First-principles data

formula & space group & functional & remark & E_form [eV per atom] \\
\hline
Mn2Co3Ga & P-3m1, No. 164 & MACE-MPA-0 (machine-learned potential) & - & -0.2 \\
Bi4Se3 & R-3m, No. 166 & r2SCAN+D3(BJ) & - & -0.3 \\
Hf2Sn2SSe7 & P3m1, No. 156 & PET-OMat-S (machine-learned potential) & doubtful: it includes the strain energy of another functional's geometry & -0.9 \\
In2AlN2P & P3m1 & DFT-HSE06 & doubtful: it includes the strain energy of another functional's geometry & -0.2 \\
TiCu5Au4 & C2/m, No. 12 & SevenNet-0 (machine-learned potential) & - & -0.1 \\
HfSn4Se10 & P-3m1, No. 164 & PET-MAD-S 1.6 (machine-learned potential) & doubtful: it includes the strain energy of another functional's geometry & -0.6 \\
TiAg5 & Cmmm, No. 65 & DFT-HSE06 & doubtful: it includes the strain energy of another functional's geometry & 0.1 \\
Mg2ScAu2Ga2 & R-3m, No. 166 & DFT-r2SCAN & - & -0.6 \\
Sn3GeSi2 & C222, No. 21 & SCAN & - & 0.1 \\
Hf9Ni11 & I4/m, No. 87 & DFT-PBEsol & - & -0.4 \\
RePt2SSe5 & P3m1, No. 156 & DFT-PBEsol & doubtful: it includes the strain energy of another functional's geometry & -0.2 \\
CoIn4 & Im-3m & MS0 & - & 0.0 \\
FeAuAs4 & P2/m, No. 10 & optB88-vdW & doubtful: it includes the strain energy of another functional's geometry & 0.1 \\
Ga4Al2NSb5 & Pm, No. 6 & DFT-HSE06 & doubtful: it includes the strain energy of another functional's geometry & -0.1 \\
CGeSi & P-3m1 & DFT-r2SCAN & - & 1.2 \\
Hf3PtS4Te4 & P2/m, No. 10 & DFT (LDA) & doubtful: it includes the strain energy of another functional's geometry & -0.9 \\
SnSi5CGe5 & P3m1, No. 156 & rSCAN & doubtful: it includes the strain energy of another functional's geometry & 0.3 \\
Rb2TeAt6 & I4/m, No. 87 & r2SCAN+rVV10 & doubtful: it includes the strain energy of another functional's geometry & -1.0 \\
URhIn & P-62m, No. 189 & PET-OMat-S (machine-learned potential) & doubtful: it relaxed to a cell whose proportions differ from the given one's by over 8% & -0.3 \\
Ta4TiV3Fe4 & P2/m, No. 10 & DFT (LDA) & doubtful: it includes the strain energy of another functional's geometry & -0.3 \\
Hf3SiO & Cmcm, No. 63 & MACE-MPA-0 (machine-learned potential) & - & -1.5 \\
Cd2YPt & Cmcm, No. 63 & r2SCAN+SOC & - & -0.7 \\
Ta4VFe & C2/m, No. 12 & SevenNet-0 (machine-learned potential) & - & -0.1 \\
Sn2GeN & P6_3/mmc, No. 194 & DFT-r2SCAN & - & 0.5 \\
ZrMoN2 & P4/mmm, No. 123 & optB88-vdW & - & -1.3 \\
Sr2AgAl & P21/m & DFT-PBEsol & - & -0.2 \\
Pb2AgCuS2F2 & P-4m2, No. 115 & TM & doubtful: it includes the strain energy of another functional's geometry & -1.1 \\
TiMo2Cu & P4mm, No. 99 & PET-OMat-S (machine-learned potential) & - & 0.0 \\
CaFeNiSi2 & I-4m2, No. 119 & DFT-PBEsol & - & -0.6 \\
TaNi5Al4 & P4/mmm, No. 123 & DFT-r2SCAN & - & -0.6 \\
L10 FeNi & P4/mmm & DFT-HSE06 & doubtful: it includes the strain energy of another functional's geometry & -0.1 \\
AgNbS3 & P2_1/m, No. 11 & rev-vdW-DF2 & - & -0.7 \\